First-principles data

Q: What does rVV10 give for monoclinic C3H6O (space group #14) (at 6 GPa) (remark: doubtful)?
A: The directionally averaged hole effective mass (harmonic mean) is 3.737 m0.